| compound | case | theory | remark | isotropic part of the zinc-67 hyperfine coupling [MHz] | ⁶⁷Zn anisotropic hyperfine constant b (A∥ = a + 2b) [MHz] |
|---|---|---|---|---|---|
| ZnO | nearest-neighbor Cu(Zn)–Na(Zn) pair, charge 0, spin 1, about Cs symmetry, nucleus: Zn with 4 O at 1.95 to 2.03 Å, 3.22 Å from the atom with the most spin, mean of 2 alike | r²SCAN on HSE06 geometries | the isotropic part lacks core polarization | -3.35 | 0.47 |